- Si0.5Ge0.5(001)-(2×1) with H background coverage around the reaction site, fully strained to Si (−2.0%), reaction Cl* + H* → HCl(g) (recombinative desorption) at the two atoms of one dimer (Si-Cl and Si-H), lateral cell area of 2.36 nm²: r2SCAN+rVV10 (remark: not checked against measurements; one random arrangement of the alloy) ΔE_rxn (separated products) 3.02 eV, reaction energy with products still adsorbed 2.78 eV, desorption energy of the gaseous product 0.24 eV
- reaction Ti(CH3CH(CH3)O)3(NH)* → Ti(CH3CH(CH3)OH)(CH3CH(CH3)O)2N* on N/Ti-terminated TiN(100): RPBE//rev-vdW-DF2 (remark: this method puts whole depositions too far uphill) ΔE_rxn (species adsorbed separately) 1.20 eV